DFT results

When CaMg3Zn8 [Cm] is calculated with r²SCAN, the average DOS within approximately ±0.4 eV of the Fermi level is 0.284 states/eV per atom.

We ran r²SCAN+rVV10 on Bi<sub>Te</sub> (site 2 of 3) in WMo<sub>3</sub>Se<sub>5</sub>Te<sub>3</sub> [#6] (1 in 6) and found that its substitution energy is 1.46 eV.

When Y<sub>4</sub>ScAg<sub>5</sub>(110) surface [#123] (9.9 Å film) is calculated with r²SCAN, the theoretical E<sub>g</sub> is 0.00 eV.

When In2Ga6AsPSb6 [Imm2] is calculated with HSE, the calculated density is 5.427 g cm⁻³, the mean NN distance is 2.557 Å, the lattice parameter along the a axis is 8.607 Å, the unit-cell parameter b is 8.635 Å, the unit cell dimension c is 12.22 Å and the average distance between P and its 4 nearest neighbours is 2.512 Å.

We ran MACE-MPA-0 (machine-learned potential) on ordered Ca<sub>3</sub>Ga<sub>0.5</sub>Al<sub>0.5</sub> [#139] and found that its second-order elastic constant C<sub>44</sub> is 20.00 GPa, its ν<sub>H</sub> is 0.209, its isotropic aggregate V<sub>P</sub> is 4.496 km/s, its polycrystalline shear wave velocity is 2.726 km/s and its elastic Debye temperature θ<sub>D</sub> is 278.4 K.

We ran r²SCAN+rVV10 on Mg<sub>Si</sub> in Heusler MnFe<sub>2</sub>Si (1 in 8) (remark: doubtful: the run may have ended in a false, metastable or unconverged electronic or spin state) and found that its average DOS within approximately ±0.4 eV of the Fermi level is 1.010 states/eV per atom, its spin polarization ratio near the Fermi energy is -11.03 %, its total magnetization of the cell is 43.5 Bohr magnetons and its maximum local spin moment is 2.376 Bohr magnetons.

When Sn<sub>Si</sub> in Ir<sub>2</sub>Si [#62] (1 in 8) is calculated with r²SCAN+SOC (remark: doubtful: it includes the strain energy of another functional's geometry), the substitution energy is 2.31 eV.

We ran PBEsol+DMFT on v<sub>O</sub><sup>0</sup> (next to 1 Ni and 2 Te) in NiTe<sub>2</sub>V<sub>2</sub>O<sub>10</sub> [#2] (30-atom cell) and found that its largest persistent d-electron local moment in the paramagnet is 1.796 Bohr magnetons and its largest instantaneous d-shell magnetic moment is 1.862 Bohr magnetons.

When Cu<sub>2</sub>Al<sub>2</sub>S<sub>3</sub>Te [#5] is calculated with GGA-PBEsol, the formation energy from the elements is -0.66 eV atom⁻¹.

We ran r²SCAN on Au substituting for Ge in Sn4GeTe5 [I4] (1 in 4) and found that its lattice parameter along the a axis is 9.903 Å, its unit cell dimension c is 6.374 Å, its mean dopant–neighbour distance over the 5 closest atoms is 2.980 Å and its relative change in volume per atom is -1.635 %.

When a nanosheet of Pt<sub>4</sub>S<sub>2</sub>Se<sub>3</sub>Te<sub>3</sub> [#8] (2 layers) is calculated with HSE06+D3(BJ), the theoretical E<sub>g</sub> is 0.00 eV.

When the (010) surface of CaO2 [Pna21] (7.2 Å film) is calculated with GGA-PBEsol, the ionization potential is 4.22 eV.

We ran r²SCAN on the (001) surface of V2MoO6 [P42/mnm] (8.2 Å film) and found that its work function is 4.27 eV.

We ran vdW-DF-cx on VMo<sub>4</sub> [#166] and found that its average DOS within approximately ±0.2 eV of the Fermi level is 0.531 states/eV per atom.

We ran HSE12 on the (001) surface of Pb5S4Se [I4/m] (11.9 Å film) and found that its ionization potential is 5.12 eV.

When Hf2ZrTiGe4O16 [Pmm2] is calculated with HSE, the calculated density is 6.768 g cm⁻³, the mean NN distance is 1.902 Å, the lattice parameter along the a axis is 6.469 Å, the unit-cell parameter b is 6.512 Å, the unit cell dimension c is 6.072 Å and the average distance between Ti and its 6 nearest neighbours is 1.975 Å.

We ran r²SCAN on Sn<sub>Se</sub><sup>0</sup> (next to 1 Sn and 2 Te) in a sheet of Sn<sub>2</sub>TeSe<sub>6</sub> (27-atom cell, from the pure elements) and found that its formation energy is 1.06 eV.

We ran HISS on anti-PbCl2-type Rb<sub>2</sub>Te(010) surface (8.2 Å film) and found that its theoretical direct gap E<sub>g</sub>,dir is 2.219 eV.

We ran r²SCAN+SOC on Ruddlesden-Popper Sr<sub>2</sub>TiO<sub>4</sub>(100) surface (3.9 Å film) and found that its electron affinity χ is 0.92 eV.

We ran r²SCAN on Cs<sub>2</sub>IrOCl<sub>5</sub>(001) surface [#63] (12.9 Å film) and found that its maximum local spin moment is 0.846 Bohr magnetons.

When MgMnP [P4/nmm] is calculated with r²SCAN, the theoretical E<sub>g</sub> is 0.00 eV.

When Ag<sub>2</sub>CuAl<sub>2</sub>(10-11) surface [#166] (7.4 Å film) is calculated with GGA-PBEsol, the work function is 4.25 eV.

We ran rVV10 on P<sub>Se</sub> (site 1 of 2) in ordered MoS<sub>1.5</sub>Se<sub>0.5</sub> [#160] (1 in 6) (remark: doubtful: it relaxed to a cell whose proportions differ from the given one's by over 8%) and found that its substitution energy is 1.08 eV.

We ran GGA-PBEsol on Pd<sub>Cu</sub> (site 1 of 2) in Cu<sub>3</sub>AsS<sub>4</sub> [#121] (1 in 15) and found that its substitution energy is 0.46 eV.

When Ag<sub>Si</sub> in HP-clinoenstatite MgSiO<sub>3</sub> (1 in 8) is calculated with r²SCAN, the substitution energy is 11.78 eV.

When BaCa<sub>3</sub>Sb<sub>2</sub>O [#107] is calculated with r²SCAN, the bulk elastic modulus is 39 GPa.

We ran r²SCAN on Mg<sub>4</sub>Rh<sub>3</sub>Cu [#139] and found that its formation energy from the elements is -0.42 eV atom⁻¹.

When ordered LiTe<sub>0.5</sub>S<sub>1.5</sub>(010) surface [#14] (11.3 Å film) is calculated with GGA-PBEsol, the work function is 5.54 eV.

When Mn<sub>Rh</sub> in NbRh [#123] (1 in 16) is calculated with HSE (remark: doubtful), the substitution energy is 1.23 eV.

When MnPd<sub>3</sub>Pt<sub>2</sub> [#5] is calculated with PET-OMat-S (machine-learned potential) (remark: not the ground state), the mean atomic volume is 15.1 Å3/atom.

We ran HSE on Ga substituting for As in Ba2Au2SnAs [P-6m2] (1 in 4) (remark: doubtful) and found that its substitution energy is 1.34 eV.

We ran TASK on Ca<sub>2</sub>LaN<sub>2</sub>(11-20) surface [#166] (3.7 Å film) and found that its work function is 1.24 eV.